crystal, space group, theory, stiffness matrix element C44 [GPa], stiffness matrix element C55 [GPa], stiffness matrix element C66 [GPa]
Ti4GeC2, Cmcm, r2SCAN meta-GGA, 115, 148, 166